Calculated properties

1. BaEu2NiO5 (Immm): r2SCAN+U field gradient Vzz (Ba) 10.0 ×10²¹ V/m², field gradient's asymmetry (Ba) 0.82, quadrupole coupling size (Ba) 57.3 MHz, highest NQR line (Ba) 31.7 MHz, field gradient Vzz (Ni) -7.23 ×10²¹ V/m², field gradient's asymmetry (Ni) 0.12
2. CaTiPt2 (P4/mmm): r²SCAN field gradient Vzz (Pt) -13.7 ×10²¹ V/m², field gradient's asymmetry (Pt) 0.00
3. LaMgAu2Zn (I-4m2): r²SCAN field gradient Vzz (Au) -16.6 ×10²¹ V/m², field gradient's asymmetry (Au) 0.48, quadrupole coupling size (Au) 220 MHz, highest NQR line (Au) 114 MHz
4. triclinic Tl₂AuSbBr₆ (P1): r2SCAN+rVV10 field gradient Vzz (Au) -34.1 ×10²¹ V/m², field gradient's asymmetry (Au) 0.21, quadrupole coupling size (Au) 450 MHz, highest NQR line (Au) 227 MHz
5. rhombohedral HgSnSe (R3m): r2SCAN+rVV10 field gradient Vzz (Hg) -3.90 ×10²¹ V/m², field gradient's asymmetry (Hg) 0.00, quadrupole coupling size (Hg) 36.5 MHz, highest NQR line (Hg) 18.2 MHz
6. monoclinic Hg₂Mo₅O₁₆ (P2/c): r²SCAN field gradient Vzz (Hg) -32.2 ×10²¹ V/m², field gradient's asymmetry (Hg) 0.13, quadrupole coupling size (Hg) 301 MHz, highest NQR line (Hg) 151 MHz
7. tetragonal CaOsSi (P4/nmm): r²SCAN field gradient Vzz (Os) 32.7 ×10²¹ V/m², field gradient's asymmetry (Os) 0.00
8. rhombohedral Pd₃Au₂Zn₂ (R3̄m): r²SCAN field gradient Vzz (Au) -7.77 ×10²¹ V/m², field gradient's asymmetry (Au) 0.01, quadrupole coupling size (Au) 103 MHz, highest NQR line (Au) 51.4 MHz